- α-cristobalite SiO₂(101) with a single-silanol density of 4.9 nm⁻², band of the C-H stretch of CH bonded to two C and Hf (5 modes per cell) at the reacting site before the step O-Hf(C5H5)(OH)2* + H2O → O-Hf(OH)3* + CpH (earlier: HfCp(NMe2)3 binds at O-H and loses NMe2 as HNMe2, then H2O replaces the grafted group's NMe2 with OH, releasing HNMe2 (twice)), cell area 1.6 nm²: r²SCAN+rVV10 (remark: such values missed their lab check in r2SCAN+rVV10) harmonic wavenumber of the band's lowest mode 3196 cm-1, harmonic wavenumber of the band's highest mode 3227 cm-1